Computed values

- SrTiSi2O7 (Cmcm), +0.75% uniaxial strain along [001]: DFT (r2SCAN) calculated bandgap 4.25 eV
- A15 Ta$_3$Au (Pm$\bar{3}$n, no. 223), uniaxial strain ε = +1% along [001]: DFT (r2SCAN) minimum optical phonon frequency ω$_{min}$ at the Γ point (imaginary modes negative) 71.73 cm^-1
- Hf$_5$In (P$\bar{6}$2m, no. 189): optB86b-vdW calculated bandgap 0.00 eV
- Cs$_2$RbTlCl$_4$ (I4/mmm, no. 139): r2SCAN0 mean atomic volume 38.8 Å³ per atom
- Sr$_2$Pt$_3$Zn (R$\bar{3}$m, no. 166): PET-MAD-S 1.6 (machine-learned potential) mean atomic volume 19.9 Å³ per atom
- CaMnBr$_5$Cl (P1, no. 1): rVV10 (remark: doubtful) directional harmonic mean hole mass ⟨1/m$_h$*⟩⁻¹ 1.689 m_0
- WAgNi4 (F-43m): mBEEF N(E) within ~0.2 eV of E$_F$ 0.945 states/eV per atom
- Ti$_2$CoAl$_8$ (P4/mmm, no. 123), cell parameters taken from Zr$_2$CoAl$_8$: SCAN calculated bandgap 0.00 eV
- ScGaAl2N4 (Cmmm), at 12 GPa: DFT (r2SCAN) calculated smallest valence-to-conduction band gap at the same k-point 2.756 eV
- CaAuAs (Cmcm, no. 63): DFT (LDA) calculated bandgap 0.00 eV
- MnO$_2$ (Pnnm, no. 58): r2SCAN+SOC magnetic moment 0.00 μ_B/atom
- Cu2CdSiSTe2Se (Cm): DFT (r2SCAN) ΔH$_f$ -0.36 eV atom⁻¹